Relaxed structures from a DFT study of interstitial Be at the threading mixed (a+c) dislocation in AlN (P63mc)

They can include metastable forms and reference structures, such as a clean host or a free molecule. Learned potentials proposed many of the starting structures, and made any amorphous part.

The defect in the dipole's cell (Al336BeN336, charge +1, net moment 1 μB), relaxed in r2SCAN:
673
Lattice="18.421 -18.8895 1.8583 18.7425 18.8895 -2.6399 0 0 9.9566" pbc="T T T"
N 13.527 11.803 -1.673
N 22.899 11.656 -1.538
Al 27.483 7.238 -1.418
N 19.838 11.697 -1.404
N 16.705 11.754 -1.426
Al 25.937 9.856 -1.273
N 21.576 14.375 -1.26
N 15.327 14.532 -1.269
N 18.504 14.414 -1.205
Al 26.061 4.583 -1.059
Al 24.432 7.21 -1.086
Al 13.494 9.934 -1.142
Al 15.11 7.2 -0.993
Al 22.878 9.872 -0.996
Al 24.467 12.522 -1.014
Al 23.028 4.524 -0.853
Al 18.259 7.213 -0.879
Al 21.366 7.202 -0.911
Al 16.658 9.919 -0.92
Al 19.792 9.892 -0.878
Al 15.146 12.671 -0.879
N 20.404 17.099 -0.944
N 17.324 17.162 -0.905
Al 27.887 2.034 -0.789
Al 16.83 4.514 -0.8
Al 19.952 4.519 -0.775
Al 18.318 12.597 -0.757
Al 21.418 12.569 -0.805
Al 24.826 1.865 -0.697
Al 34.492 0.982 -0.611
Al 31.406 1.225 -0.645
Al 18.67 1.82 -0.588
Al 21.753 1.823 -0.619
Al 29.546 -0.485 -0.524
Al 17.04 15.344 -0.534
Al 20.107 15.286 -0.543
Al 26.583 -0.755 -0.434
N 31.871 4.674 -0.311
Al 18.933 18.017 -0.231
Al 9.442 0.454 -0.068
Al 33.41 3.7 -0.085
N 7.098 4.418 -0.01
Al 6.557 0.78 0.064
Al 3.502 0.869 0.081
Al 13.175 -3.684 0.229
N 28.97 4.654 0.312
N 8.837 7.109 0.302
Al 5.433 3.539 0.396
Al 30.295 -6.203 0.481
N 10.374 4.275 0.48
N 27.432 7.255 0.461
N 10.412 9.941 0.46
N 8.721 -4.668 0.633
Al 8.622 3.434 0.606
N 25.896 9.883 0.612
Al 11.766 -6.375 0.703
Al 30.541 3.905 0.713
Al 7.195 6.21 0.701
N 11.965 7.124 0.657
N 7.174 -7.277 0.791
N 26.047 4.562 0.822
N 24.411 7.212 0.8
N 13.531 9.943 0.778
Al 29.011 6.411 0.875
N 15.127 7.192 0.92
N 22.852 9.888 0.895
N 24.416 12.562 0.873
Al 10.255 -9.022 0.97
Al 10.275 -3.876 0.996
N 32.676 -1.54 1.002
N 13.675 4.414 0.964
N 23.037 4.51 1.039
Al 10.361 6.125 1.043
N 18.268 7.207 1.024
N 21.363 7.201 0.984
Al 27.47 9.01 1.035
N 16.669 9.922 0.987
N 19.783 9.902 1.021
N 15.184 12.692 1.043
N 27.942 1.96 1.097
N 16.851 4.495 1.108
N 19.969 4.506 1.125
N 18.305 12.62 1.147
N 21.383 12.597 1.091
Al 8.746 -6.416 1.201
N 5.83 -4.577 1.174
N 24.858 1.835 1.203
Al 11.936 8.971 1.202
Be 29.812 -3.879 1.305
N 29.551 -0.519 1.345
N 34.515 1.051 1.295
N 31.443 1.366 1.251
N 12.5 1.614 1.327
N 15.601 1.764 1.309
N 18.694 1.802 1.314
N 21.779 1.804 1.281
Al 25.979 6.349 1.299
Al 27.615 3.75 1.373
Al 13.555 6.256 1.422
Al 24.411 8.985 1.37
Al 13.574 11.735 1.399
N 20.068 15.324 1.356
N 17.033 15.368 1.369
Al 32.515 -3.283 1.454
N 7.799 -1.969 1.503
N 20.505 -0.905 1.512
N 23.574 -0.893 1.483
N 26.612 -0.793 1.457
Al 12.159 3.439 1.541
Al 22.926 6.306 1.539
Al 15.089 9.007 1.478
N 4.736 -1.835 1.619
N 11.319 -1.33 1.631
N 14.347 -0.995 1.629
N 17.427 -0.918 1.557
Al 24.606 3.641 1.627
Al 16.716 6.309 1.602
Al 19.839 6.309 1.635
Al 18.231 9.005 1.598
Al 21.338 8.986 1.561
Al 22.921 11.649 1.551
Al 16.726 11.707 1.636
N 22.324 -14.387 1.718
N 19.206 -14.342 1.737
Al 7.392 -3.75 1.733
N 19.224 -3.614 1.737
N 22.307 -3.615 1.705
N 25.401 -3.58 1.747
N 28.369 -3.341 1.66
Al 34.313 -0.758 1.679
Al 15.318 3.581 1.716
Al 21.543 3.612 1.742
Al 19.849 11.677 1.676
N 18.892 18.057 1.666
Al 31.308 -0.496 1.794
N 9.415 0.487 1.794
Al 18.446 3.612 1.77
N 33.383 3.782 1.787
Al 21.58 14.352 1.827
N 16.148 -14.277 1.892
N 20.929 -11.689 1.871
N 24.079 -11.734 1.928
N 19.425 -8.995 1.95
N 22.544 -9.022 1.922
N 17.835 -6.311 1.949
N 20.928 -6.319 1.858
N 24.051 -6.319 1.884
N 16.164 -3.635 1.854
Al 23.36 0.925 1.914
Al 26.461 1.028 1.856
Al 29.598 1.434 1.918
Al 15.501 14.433 1.874
Al 18.533 14.385 1.883
Al 18.846 -17.977 1.976
N 17.831 -11.649 1.971
N 25.694 -9.021 2.041
Al 4.412 -3.644 1.996
N 6.566 0.82 1.953
Al 14.124 0.833 2.006
N 3.52 0.898 1.978
Al 17.19 0.897 1.982
Al 20.271 0.908 1.959
N 16.338 -8.984 2.123
N 27.213 -6.234 2.051
N 13.149 -3.759 2.095
Al 25.155 -1.746 2.148
Al 28.226 -1.562 2.114
Al 33.046 2.003 2.057
Al 20.398 17.075 2.136
Al 20.733 -15.296 2.226
N 14.766 -11.612 2.241
N 14.774 -6.344 2.176
Al 19.001 -1.803 2.193
Al 22.076 -1.797 2.157
Al 11.174 0.522 2.177
Al 17.342 17.132 2.177
Al 17.663 -15.258 2.309
Al 15.938 -1.826 2.274
Al 9.49 -1.49 2.336
Al 6.354 -1.016 2.289
N 5.456 3.575 2.303
Al 22.472 -12.616 2.425
N 13.265 -8.976 2.441
Al 17.726 -4.509 2.441
Al 20.788 -4.509 2.357
Al 23.884 -4.497 2.365
Al 12.896 -1.97 2.391
Al 3.26 -0.922 2.357
Al 19.371 -12.582 2.453
Al 20.977 -9.905 2.504
Al 24.1 -9.929 2.545
Al 19.395 -7.203 2.511
Al 22.493 -7.214 2.474
N 30.451 -6.075 2.475
Al 27.033 -4.383 2.459
N 8.642 3.443 2.498
N 30.404 3.693 2.48
Al 16.315 -12.539 2.641
Al 17.895 -9.882 2.613
Al 25.636 -7.189 2.565
N 11.714 -6.344 2.582
Al 14.712 -4.554 2.645
N 7.224 6.229 2.609
N 11.724 -11.599 2.658
Al 27.242 -9.94 2.744
Al 16.338 -7.206 2.683
Al 8.198 1.596 2.656
Al 5.119 1.745 2.668
Al 2.04 1.805 2.68
N 10.147 -3.658 2.767
Al 31.953 4.601 2.802
N 28.955 6.361 2.755
Al 14.837 -9.857 2.873
N 10.204 -8.997 2.851
Al 28.797 -7.093 2.855
N 27.423 8.981 2.918
Al 13.295 -12.482 3.03
Al 13.294 -7.211 3.003
N 10.418 6.128 2.965
N 8.69 -6.362 3.08
Al 11.704 -4.556 3.098
Al 7.101 4.377 3.052
N 11.978 8.963 3.117
N 27.521 3.662 3.242
N 25.928 6.31 3.185
Al 11.787 -9.854 3.258
N 32.496 -3.365 3.29
N 13.584 6.245 3.333
N 24.373 8.966 3.258
N 13.569 11.779 3.31
Al 10.264 -7.25 3.446
Al 30.969 -4.433 3.366
N 12.139 3.452 3.432
Al 29.079 4.621 3.429
N 22.888 6.281 3.433
Al 8.804 7.086 3.36
N 15.103 9.015 3.388
N 22.9 11.656 3.44
N 24.549 3.591 3.519
N 16.712 6.3 3.507
N 19.816 6.294 3.535
N 18.227 9.009 3.501
N 21.317 8.981 3.456
Al 10.376 9.901 3.512
N 16.727 11.734 3.544
N 7.291 -3.663 3.598
N 34.29 -0.739 3.569
N 15.297 3.563 3.622
N 21.5 3.58 3.64
Al 10.413 4.293 3.562
Al 27.482 7.237 3.56
N 19.843 11.695 3.574
N 31.329 -0.558 3.662
N 18.415 3.588 3.674
Al 11.946 7.119 3.717
Al 25.938 9.856 3.706
N 21.577 14.375 3.721
Al 8.843 -4.626 3.751
N 23.322 0.881 3.815
N 26.435 0.951 3.759
N 29.553 1.31 3.806
N 18.507 14.415 3.785
N 15.393 14.476 3.756
N 18.864 -17.946 3.877
Al 7.224 -7.258 3.889
N 4.346 -3.597 3.887
N 14.098 0.799 3.901
N 17.157 0.864 3.881
N 20.234 0.873 3.86
N 33.034 2.041 3.94
Al 26.065 4.578 3.921
Al 24.433 7.208 3.892
Al 13.507 9.919 3.851
N 25.154 -1.796 4.05
N 28.271 -1.719 4.028
Al 13.652 4.451 4.025
Al 15.114 7.195 3.988
Al 22.879 9.871 3.982
Al 24.468 12.522 3.965
N 20.405 17.098 4.038
N 20.75 -15.268 4.128
N 18.966 -1.837 4.092
N 22.052 -1.831 4.058
Al 32.722 -1.593 4.104
N 11.155 0.553 4.052
Al 23.032 4.52 4.126
Al 18.262 7.209 4.1
Al 21.368 7.2 4.068
Al 16.667 9.908 4.062
Al 19.795 9.89 4.101
Al 15.176 12.631 4.123
N 17.326 17.148 4.079
N 17.669 -15.222 4.204
N 15.899 -1.865 4.17
N 9.432 -1.381 4.238
N 6.296 -0.96 4.191
Al 27.9 2.022 4.199
Al 16.832 4.512 4.18
Al 19.955 4.517 4.204
Al 18.323 12.594 4.224
Al 21.42 12.568 4.175
N 19.37 -12.561 4.349
N 22.485 -12.593 4.328
Al 5.851 -4.599 4.273
N 17.687 -4.538 4.333
N 20.769 -4.532 4.255
N 23.901 -4.521 4.269
N 12.878 -2.025 4.27
N 3.207 -0.875 4.257
Al 31.418 1.227 4.345
Al 24.842 1.851 4.283
N 20.973 -9.896 4.403
N 19.372 -7.211 4.407
N 22.49 -7.22 4.377
N 27.131 -4.436 4.395
Al 29.587 -0.514 4.439
Al 34.518 1.001 4.381
Al 12.502 1.677 4.398
Al 15.586 1.792 4.384
Al 18.674 1.818 4.39
Al 21.761 1.82 4.359
Al 20.102 15.285 4.441
N 16.297 -12.515 4.528
N 17.874 -9.875 4.505
N 24.113 -9.923 4.452
N 25.656 -7.203 4.478
N 14.651 -4.591 4.529
Al 26.654 -0.81 4.542
N 8.147 1.662 4.547
Al 17.013 15.331 4.469
Al 17.387 -17.027 4.602
N 16.296 -7.22 4.572
Al 7.749 -2.044 4.603
Al 17.414 -0.895 4.635
Al 20.49 -0.889 4.59
Al 23.572 -0.875 4.564
N 1.996 1.846 4.579
N 5.077 1.792 4.567
N 27.274 -9.951 4.658
Al 4.714 -1.867 4.699
Al 11.291 -1.212 4.727
Al 14.335 -0.954 4.705
N 31.869 4.677 4.666
Al 18.925 18.012 4.748
Al 19.247 -14.369 4.819
Al 22.347 -14.415 4.792
N 14.796 -9.866 4.759
N 28.849 -7.131 4.766
Al 19.216 -3.597 4.816
Al 22.303 -3.598 4.778
Al 25.431 -3.557 4.806
N 13.244 -12.509 4.909
Al 20.944 -11.699 4.949
N 13.236 -7.239 4.887
Al 20.921 -6.306 4.935
Al 16.165 -3.61 4.939
Al 9.444 0.453 4.91
Al 33.41 3.707 4.893
Al 16.211 -14.309 4.986
Al 24.072 -11.747 4.996
Al 19.435 -8.991 5.031
Al 22.537 -9.018 4.996
Al 17.841 -6.298 5.033
Al 24.036 -6.306 4.958
N 11.618 -4.636 4.966
Al 6.56 0.78 5.043
N 7.097 4.415 4.967
Al 17.867 -11.66 5.058
N 11.738 -9.881 5.139
Al 25.668 -9.027 5.107
Al 27.185 -6.254 5.116
N 30.48 -4.311 5.111
Al 28.659 -3.471 5.05
Al 3.508 0.87 5.059
Al 16.365 -8.981 5.212
Al 13.176 -3.684 5.207
Al 14.819 -11.633 5.335
N 10.204 -7.282 5.325
Al 14.795 -6.324 5.271
N 28.963 4.655 5.29
N 8.833 7.097 5.277
Al 5.433 3.538 5.374
N 27.43 7.256 5.44
N 10.399 9.902 5.426
Al 13.308 -8.987 5.536
N 10.375 4.271 5.457
Al 30.369 -6.197 5.583
N 8.721 -4.668 5.611
Al 8.622 3.431 5.583
N 11.964 7.116 5.635
N 25.895 9.884 5.59
Al 11.766 -6.375 5.681
Al 30.536 3.918 5.695
Al 7.192 6.204 5.678
Al 11.783 -11.625 5.758
N 7.174 -7.277 5.769
N 26.048 4.559 5.801
N 24.41 7.212 5.778
N 13.522 9.936 5.764
Al 10.255 -9.021 5.949
N 13.676 4.413 5.943
Al 29.008 6.413 5.855
N 15.127 7.192 5.9
N 22.85 9.889 5.874
N 24.413 12.563 5.852
Al 10.275 -3.875 5.975
N 32.669 -1.594 5.984
N 23.039 4.509 6.017
Al 10.359 6.12 6.021
N 18.268 7.209 6.003
N 21.363 7.201 5.963
Al 27.468 9.011 6.013
N 16.667 9.924 5.969
N 19.781 9.905 6
N 15.157 12.657 6.024
N 27.946 1.952 6.082
N 16.852 4.496 6.087
N 19.97 4.506 6.103
N 18.29 12.618 6.126
N 21.376 12.598 6.071
Al 8.746 -6.416 6.18
N 5.83 -4.577 6.153
Al 32.308 -3.419 6.174
N 31.448 1.337 6.239
N 24.864 1.827 6.18
Al 11.931 8.962 6.181
N 29.56 -0.552 6.312
N 34.516 1.027 6.284
N 12.5 1.613 6.306
N 15.602 1.764 6.287
N 18.695 1.802 6.292
N 21.782 1.803 6.259
Al 25.978 6.348 6.277
Al 24.409 8.985 6.348
N 20.028 15.32 6.338
N 26.644 -0.832 6.43
Al 27.614 3.745 6.354
Al 13.555 6.254 6.401
Al 13.521 11.762 6.365
N 16.916 15.35 6.364
N 17.346 -16.989 6.499
N 7.799 -1.969 6.482
N 17.429 -0.918 6.535
N 20.508 -0.906 6.49
N 23.585 -0.896 6.462
Al 12.158 3.439 6.519
Al 22.926 6.306 6.517
Al 15.082 9.014 6.455
Al 21.336 8.987 6.539
Al 22.917 11.651 6.529
N 4.736 -1.836 6.599
N 11.319 -1.331 6.609
N 14.347 -0.995 6.607
Al 24.607 3.636 6.603
Al 16.715 6.311 6.581
Al 19.839 6.309 6.614
Al 18.228 9.008 6.577
Al 16.704 11.718 6.62
N 18.86 18.049 6.645
N 22.325 -14.388 6.696
N 19.209 -14.339 6.715
Al 7.392 -3.75 6.712
N 19.227 -3.614 6.714
N 22.315 -3.615 6.679
N 25.427 -3.59 6.702
Al 34.289 -0.797 6.659
Al 15.318 3.581 6.694
Al 18.447 3.612 6.748
Al 21.544 3.612 6.719
Al 19.839 11.683 6.654
Al 15.254 14.452 6.747
N 20.929 -11.688 6.849
N 20.929 -6.319 6.835
N 16.165 -3.635 6.831
Al 31.312 -0.53 6.777
N 9.415 0.486 6.772
Al 26.466 1.005 6.822
N 33.385 3.775 6.763
Al 21.557 14.355 6.803
N 16.151 -14.274 6.872
N 24.077 -11.738 6.905
N 17.832 -11.648 6.949
N 19.424 -8.995 6.928
N 22.542 -9.023 6.899
N 17.835 -6.311 6.927
N 24.052 -6.324 6.863
N 6.566 0.82 6.932
Al 20.272 0.907 6.936
Al 23.362 0.922 6.891
Al 29.596 1.401 6.886
Al 18.464 14.387 6.85
Al 18.858 -17.973 6.956
N 25.686 -9.035 7.017
N 27.2 -6.288 7.02
Al 4.411 -3.644 6.976
N 28.604 -3.484 6.969
Al 14.124 0.833 6.984
N 3.521 0.897 6.958
Al 17.191 0.897 6.96
Al 33.046 1.993 7.031
N 16.338 -8.983 7.101
N 13.149 -3.759 7.073
Al 22.079 -1.798 7.132
Al 25.164 -1.758 7.12
Al 28.253 -1.604 7.107
Al 17.293 17.121 7.146
Al 20.376 17.074 7.111
Al 20.736 -15.294 7.205
N 14.766 -11.611 7.219
N 14.774 -6.344 7.154
Al 19.003 -1.802 7.17
Al 11.174 0.522 7.156
Al 17.667 -15.252 7.29
Al 20.79 -4.508 7.332
Al 23.888 -4.499 7.333
Al 15.939 -1.826 7.252
Al 9.49 -1.489 7.315
Al 6.353 -1.016 7.268
Al 3.258 -0.923 7.337
N 5.456 3.573 7.281
Al 19.372 -12.58 7.432
Al 22.471 -12.618 7.403
N 13.264 -8.976 7.419
Al 17.728 -4.508 7.418
Al 27.007 -4.446 7.412
Al 12.897 -1.97 7.369
Al 20.976 -9.905 7.482
Al 24.094 -9.935 7.523
Al 19.395 -7.202 7.49
Al 22.49 -7.216 7.452
Al 25.622 -7.209 7.549
N 30.389 -6.189 7.472
N 8.641 3.441 7.476
N 30.409 3.7 7.458
Al 16.316 -12.536 7.62
N 11.723 -11.599 7.637
Al 17.895 -9.881 7.591
N 11.713 -6.344 7.56
Al 14.713 -4.554 7.623
Al 8.198 1.595 7.634
Al 5.118 1.744 7.647
N 7.221 6.224 7.587
Al 27.233 -9.959 7.719
Al 16.338 -7.205 7.661
N 10.145 -3.658 7.746
Al 2.039 1.803 7.659
N 28.955 6.363 7.734
N 10.203 -8.997 7.829
Al 28.765 -7.155 7.829
Al 31.958 4.6 7.781
Al 14.837 -9.856 7.851
N 10.415 6.126 7.944
N 27.423 8.982 7.896
Al 13.295 -12.479 8.009
Al 13.293 -7.21 7.982
Al 30.325 -4.333 7.972
N 32.117 -3.488 8.046
Al 7.1 4.374 8.031
N 8.689 -6.361 8.058
Al 11.703 -4.556 8.077
N 11.965 8.962 8.099
Al 11.786 -9.854 8.237
N 27.52 3.672 8.219
N 25.927 6.314 8.163
N 24.371 8.968 8.237
N 13.582 6.246 8.311
Al 8.8 7.081 8.34
Al 10.263 -7.249 8.424
N 12.138 3.452 8.41
Al 29.083 4.622 8.406
N 22.886 6.283 8.411
N 15.093 9.025 8.366
N 21.315 8.983 8.435
N 34.217 -0.783 8.547
N 24.544 3.599 8.494
Al 10.412 4.293 8.541
N 16.709 6.303 8.486
N 19.813 6.296 8.513
N 18.22 9.016 8.48
Al 10.355 9.886 8.498
N 7.286 -3.663 8.577
N 15.296 3.564 8.6
N 21.496 3.582 8.618
Al 8.84 -4.625 8.73
N 31.28 -0.567 8.653
N 26.409 0.974 8.724
N 18.412 3.59 8.652
Al 11.943 7.12 8.695
N 20.228 0.875 8.837
N 23.311 0.887 8.793
N 29.538 1.32 8.775
N 18.865 -17.95 8.856
Al 7.222 -7.257 8.868
N 4.332 -3.597 8.866
N 14.097 0.799 8.879
N 17.154 0.865 8.859
N 33.023 2.036 8.911
N 22.033 -1.831 9.033
N 25.117 -1.792 9.025
Al 32.618 -1.685 9.034
N 28.175 -1.613 8.985
N 11.153 0.554 9.03
Al 13.651 4.452 9.003
N 20.75 -15.27 9.107
N 15.896 -1.865 9.148
N 18.958 -1.836 9.069
N 17.668 -15.228 9.184
N 20.747 -4.534 9.231
N 23.834 -4.527 9.238
N 12.876 -2.025 9.248
N 9.429 -1.38 9.216
N 6.289 -0.961 9.17
N 3.193 -0.877 9.236
N 19.369 -12.564 9.328
N 22.483 -12.596 9.306
Al 5.842 -4.598 9.251
N 17.68 -4.539 9.311
N 26.891 -4.486 9.297
N 20.969 -9.899 9.382
N 24.106 -9.93 9.431
N 19.367 -7.214 9.386
N 22.477 -7.227 9.355
Al 12.5 1.677 9.376
Al 15.584 1.793 9.362
N 16.297 -12.518 9.506
N 17.872 -9.877 9.483
N 25.626 -7.222 9.462
N 14.648 -4.591 9.507
Al 23.545 -0.869 9.541
N 8.144 1.662 9.525
N 5.074 1.792 9.545
Al 17.384 -17.036 9.581
N 27.261 -9.967 9.637
N 16.293 -7.221 9.55
Al 7.745 -2.043 9.581
Al 17.409 -0.894 9.613
Al 20.479 -0.886 9.569
N 1.988 1.843 9.557
N 14.796 -9.867 9.737
N 28.778 -7.184 9.746
Al 28.282 -3.369 9.716
Al 4.705 -1.866 9.676
Al 11.289 -1.212 9.705
Al 14.332 -0.953 9.684
Al 19.246 -14.372 9.798
Al 22.346 -14.417 9.771
N 29.938 -4.411 9.785
Al 19.204 -3.597 9.795
Al 22.268 -3.597 9.758
Al 25.325 -3.559 9.794
N 13.247 -12.509 9.887
Al 20.943 -11.701 9.928
N 13.235 -7.24 9.865
Al 20.913 -6.307 9.913
Al 24.016 -6.309 9.934
N 11.617 -4.637 9.944
Al 16.161 -3.609 9.918
Al 16.21 -14.313 9.963
Al 24.07 -11.751 9.975
Al 17.866 -11.662 10.036
Al 19.433 -8.993 10.01
Al 22.533 -9.022 9.975
Al 17.837 -6.298 10.011
N 11.739 -9.881 10.117
Al 25.66 -9.035 10.086
Al 27.139 -6.248 10.091
Al 16.364 -8.981 10.191
Al 14.794 -6.324 10.249
Al 14.82 -11.633 10.314
N 10.204 -7.282 10.303
Al 13.308 -8.987 10.514
Al 11.784 -11.626 10.735
N 17.33 -17.001 11.476
